MACE-MPA-0 (machine-learned potential) predicts that ZnAl4P4S (space group R3m) has a formation energy from the elements of -0.67 eV per atom.
AM05 gives Y3InN (space group Pm-3m) a formation energy from the elements of -1.17 eV per atom.
DFT (PBEsol) gives ordered AlAs0.25Sb0.75 (space group Amm2) a formation energy from the elements of -0.17 eV per atom.
r²SCAN+rVV10+SOC predicts that Ga4Al3N4As3 (space group R3m) (remark: doubtful: it includes the strain energy of another functional's geometry) has a formation energy from the elements of -0.38 eV per atom.